Simulation summary

According to PW91, Mg2ZnO3 in C2/m, no. 12 (C2/m configuration, 50% heteroatomic pairs) has a theoretical band gap of 2.72 eV.
At the PBE+D3(BJ) level, antifluorite Rb2S in Fm-3m (at 3 GPa) shows a theoretical band gap of 2.35 eV.
According to LDA, 2H-CuInO2 (under biaxial strain of -3.6% in the (0001) plane, other dimensions fixed) has a theoretical band gap of 0.74 eV.
At the r²SCAN level, Ti3IrSi4 in Pm, no. 6 (-3% axial strain in the [001] direction) shows a theoretical band gap of 0.00 eV.
According to optB88-vdW, Hf3GeO8 in P-43m has a theoretical band gap of 4.34 eV.
At the PBE+D3(BJ) level, Ga8SeS7 in P3m1 shows a theoretical band gap of 1.48 eV.
Measurements on CoAl (Pm-3m) find a band gap of 0 eV (metallic, no gap). According to PBE, CoAl in C2/m, no. 12 (moments aligned ferromagnetically) has a theoretical band gap of 0.00 eV.
According to GFN1-xTB (tight binding), a sheet of WMo3SSe7 (-1% biaxial strain in its plane) has a theoretical band gap of 1.60 eV.